Computed values

formula & system & functional & remark & XPS chemical shift ΔE$_b$ of the O 1s level relative to its mean in the defect-free film [eV] \\
\hline
In-Ga-Zn oxide (amorphous, 2:1:2 metal atomic ratio) & O atom (of a hydroxyl; neighbours Zn at 2.07 Å (which has 3 O), In at 2.24 Å (6 O), Zn at 2.25 Å (5 O); H at 0.966 Å; 0.97 Å from the defect) at interstitial H (charge -1; as a hydroxyl; nearest metals Zn at 2.6 Å, Zn at 2.7 Å, In at 2.7 Å, Ga at 3.0 Å and Zn at 3.2 Å) & LAK ΔSCF on r2SCAN geometries & a learned potential made the glass; it may ionize in a larger cell; metals trap two of the electrons, and in HSE06 such forms are almost never as stable as charge +1; includes a lasting rearrangement of the glass; without the cell's charged background, about 0.2 eV higher per unit of positive charge & 1.45 \\